Calculated properties

Crystal	Symmetry	Case	Functional	Remark	Result	measured
4H-carborundum	-	Au-for-Si substitution, on the 2b site with 4 C neighbours at a mean 1.89 Å	DD-RSH-CAM	spin-orbit coupling matters here, and is left out; less sure for a partly filled d or f shell	(2-/3-) thermodynamic transition level above the valence band edge 2.77 eV; (2-/3-) thermodynamic transition level below the conduction band edge 0.57 eV	-
hafnium ad-atom on a single freestanding sheet of 2H-phase WS₂	-	-	r²SCAN+rVV10	such values missed their lab check	(2+/+) thermodynamic transition level above the valence band edge -0.33 eV; (2+/+) thermodynamic transition level below the conduction band edge 2.30 eV; ε(+2/+1) − E_vac -6.28 eV	-
vacancy of Mo beside O on S's site in free-standing monolayer 2H-MoS2	-	-	rev-vdW-DF2	such values missed their lab check	(+/0) thermodynamic transition level above the valence band edge -0.04 eV; (+/0) thermodynamic transition level below the conduction band edge 1.76 eV; ε(+1/0) − E_vac -6.20 eV; (0/-) thermodynamic transition level above the valence band edge 0.99 eV; (0/-) thermodynamic transition level below the conduction band edge 0.73 eV; ε(0/-1) − E_vac -5.17 eV	-
diamond cubic Si	Fd-3m	interstitial Os, in its lowest form at each charge	DFT-HSE06	-	(0/-) thermodynamic transition level above the valence band edge 1.13 eV; pressure derivative of the (0/-1) level position above the valence-band maximum -17 meV/GPa; linear pressure coefficient of E_CBM − ε(0/-1) 0 meV/GPa	Si (Fd-3m): defect level below the conduction band = 0.22 eV (for Os, acceptor, interstitial (uncertain))
beta-gallia	C2/m	interstitial C	DD-RSH-CAM	a lower state may be missing; the host's gap may be too wide; this method missed its lab check	(4+/2+) thermodynamic transition level above the valence band edge 3.31 eV; (4+/2+) thermodynamic transition level below the conduction band edge 2.44 eV; (2+/0) thermodynamic transition level above the valence band edge 4.58 eV; (2+/0) thermodynamic transition level below the conduction band edge 1.17 eV	-
corundum (aluminium oxide)	-	interstitial Rh, net spin 0 μB at charge +3 and 1 μB at charge +2, in a metastable form at charge +3	HISS	this method missed its lab check	(3+/2+) thermodynamic transition level above the valence band edge 3.79 eV; (3+/2+) thermodynamic transition level below the conduction band edge 5.66 eV	-
dicopper oxide	Pn3̄m	P-for-Cu substitution	r²SCAN with HSE06 band edges	spin-orbit coupling matters here, and is left out; the carriers probably lie mostly on the host's atoms	(+/-) thermodynamic transition level above the valence band edge 0.88 eV; (+/-) thermodynamic transition level below the conduction band edge 1.15 eV	-
baddeleyite-type hafnium dioxide	-	Mg-for-Hf substitution complexed with a N-for-O substitution, in its lowest form at each charge	DD-r²SCAN	its two charges lie on unlike sites or axes; not checked against measurements	(+/0) thermodynamic transition level above the valence band edge 2.46 eV; pressure derivative of the (+1/0) level position above the valence-band maximum -6 meV/GPa; linear pressure coefficient of E_CBM − ε(+1/0) 13 meV/GPa	-
hafnium zirconate	Pc	W-for-Hf substitution, net spin 1 μB at charge -3 and 0 μB at charge -4	DFT-HSE06	-	(3-/4-) thermodynamic transition level above the valence band edge 5.37 eV; (3-/4-) thermodynamic transition level below the conduction band edge 0.25 eV	-
magnesium monoxide	-	As-for-O substitution	r²SCAN with HSE06 band edges	a charge may not be stable; the host's gap may be too narrow; this method missed its lab check	(2+/+) thermodynamic transition level above the valence band edge 1.71 eV; (2+/+) thermodynamic transition level below the conduction band edge 4.83 eV	-
F_Se–V_Se complex with both defects in the same Se plane of free-standing monolayer 2H-WSe₂	-	-	r²SCAN+rVV10 + spin-orbit coupling	the same atoms are lower as another defect; such values missed their lab check	(+/0) thermodynamic transition level above the valence band edge 0.38 eV; (+/0) thermodynamic transition level below the conduction band edge 1.03 eV; ε(+1/0) − E_vac -4.71 eV; (0/-) thermodynamic transition level above the valence band edge 1.24 eV; (0/-) thermodynamic transition level below the conduction band edge 0.17 eV; ε(0/-1) − E_vac -3.84 eV	-
gallium mononitride	-	Re-for-Ga substitution, net spin 0 μB at charge +4 and 1 μB at charge +3	DFT-r2SCAN	an unsure charge correction; one charge would lose its carrier to a band; this method missed its lab check	(4+/3+) thermodynamic transition level above the valence band edge -0.20 eV; (4+/3+) thermodynamic transition level below the conduction band edge 2.56 eV	-
beta-trisilicon tetranitride	-	Bi-for-Si substitution, net spin 1 μB at charge 0 and 0 μB at charge -1, in a metastable form at charge 0	HISS	it has rearranged away from the named sites; one charge is never the lowest (negative U); this method missed its lab check	(0/-) thermodynamic transition level above the valence band edge 2.28 eV; (0/-) thermodynamic transition level below the conduction band edge 4.34 eV	-
C atom occupying the B lattice site of a freestanding h-BN single layer	-	-	dielectric-dependent range-separated hybrid r²SCAN	such values missed their lab check	(+/0) thermodynamic transition level above the valence band edge 4.17 eV; ε(+1/0) − E_vac -3.68 eV; (0/-) thermodynamic transition level above the valence band edge 7.21 eV; ε(0/-1) − E_vac -0.64 eV	-
ScAl7N8	Cm	interstitial P, an ordered alloy	r²SCAN with HSE06 band edges	a lower state may be missing; the guest may have taken a host atom's site; a charge may not be stable; the host's gap may be too narrow	(-/3-) thermodynamic transition level above the valence band edge 5.05 eV; (-/3-) thermodynamic transition level below the conduction band edge 0.29 eV	-
zirconium oxide	P4₂/nmc	interstitial Co	r²SCAN with HSE06 band edges	a lower state may be missing; less sure for a partly filled d or f shell; the host's gap may be too narrow	(+/0) thermodynamic transition level above the valence band edge 4.90 eV; (+/0) thermodynamic transition level below the conduction band edge 0.80 eV; (0/-) thermodynamic transition level above the valence band edge 5.17 eV; (0/-) thermodynamic transition level below the conduction band edge 0.54 eV	-